Computed values

Within HSE06, Pt on Zr's site in monoclinic ZrO2 (P21/c) (charge -3, spin 1/2, about C1 symmetry, nucleus: O with 2 Zr at 1.97 to 2.06 Å and 1 Pt at 2.21 Å, 2.21 Å from the atom with the most spin) (remark: this charge is never the stable one) is found to have a ¹⁷O HFC principal value Aii (lowest in magnitude) of -80.6 MHz, a ¹⁷O principal hyperfine coupling constant (middle by magnitude) of -80.9 MHz, a ¹⁷O principal hyperfine coupling constant (largest in magnitude) of -112 MHz and a core contribution to the ¹⁷O Fermi contact term of 7.57 MHz.